Calculated properties

We ran r²SCAN+rVV10 with HSE06 band edges on a WSSe/PtTeSe heterobilayer and found that its CBM of the top layer relative to the bottom layer is 1.13 eV.
We ran r²SCAN+rVV10 with HSE06 band edges on a zirconium diselenide/MoTeS heterobilayer and found that its CBM of the top layer relative to the bottom layer is -0.168 eV.
We ran r²SCAN+rVV10 with HSE06 band edges on a magnesium thioaluminate/zirconium disulfide heterobilayer and found that its CBM of the top layer relative to the bottom layer is 2.08 eV.
When a MoTeSe/HfSSe heterobilayer is calculated with r²SCAN+rVV10 with HSE06 band edges, the CBM of the top layer relative to the bottom layer is 0.586 eV.
We ran r²SCAN+rVV10 with HSE06 band edges on a tungsten diselenide/WSi₂N₄ heterobilayer and found that its CBM of the top layer relative to the bottom layer is -0.528 eV.
When WSSe on HfSe2 is calculated with r²SCAN+rVV10 with HSE06 band edges, the CBM of the top layer relative to the bottom layer is 1.40 eV.
When Mo0.75W0.25Se2 on MoSSe is calculated with r²SCAN+rVV10 with HSE06 band edges, the CBM of the top layer relative to the bottom layer is -0.0901 eV.
When a platinum diselenide/platinum ditelluride heterobilayer is calculated with r²SCAN+rVV10 with HSE06 band edges, the CBM of the top layer relative to the bottom layer is -0.0272 eV.
When a ZrSeS/molybdenum diselenide heterobilayer is calculated with r²SCAN+rVV10 with HSE06 band edges, the CBM of the top layer relative to the bottom layer is -1.02 eV.
We ran r²SCAN+rVV10 with HSE06 band edges on a molybdenum diselenide/WTeSe heterobilayer and found that its CBM of the top layer relative to the bottom layer is 0.0892 eV.
When a hafnium diselenide/PtSeTe heterobilayer is calculated with r²SCAN+rVV10 with HSE06 band edges (remark: unreliable, as it has next to no gap), the CBM of the top layer relative to the bottom layer is -0.932 eV.
We ran r²SCAN+rVV10 with HSE06 band edges on a tin disulfide/tin diselenide heterobilayer and found that its CBM of the top layer relative to the bottom layer is 0.135 eV.
When a zirconium disulfide/SiH heterobilayer is calculated with r²SCAN+rVV10 with HSE06 band edges (remark: unreliable, as it has next to no gap), the CBM of the top layer relative to the bottom layer is -2.39 eV.
We ran r²SCAN+rVV10 with HSE06 band edges on a MoSSe/MoₓW₁₋ₓSe₂ (x = 0.25) heterobilayer and found that its CBM of the top layer relative to the bottom layer is -0.0562 eV.
We ran r²SCAN+rVV10 with HSE06 band edges on a molybdenum trioxide/hafnium nitride chloride heterobilayer (remark: unreliable, as it has next to no gap) and found that its CBM of the top layer relative to the bottom layer is -2.48 eV.
When a hafnium diselenide/tungsten ditelluride heterobilayer is calculated with r²SCAN+rVV10 with HSE06 band edges (remark: unreliable, as it has next to no gap), the CBM of the top layer relative to the bottom layer is -1.07 eV.